First-principles data

At the PBE level, AlGa2InO8Zn2 [Pm, #6] (remark: doubtful: it includes the strain energy of another functional's geometry) shows a mixing energy relative to InGaZnO4 and AlGaZnO4 in the R3m structure of -6.147 meV/atom.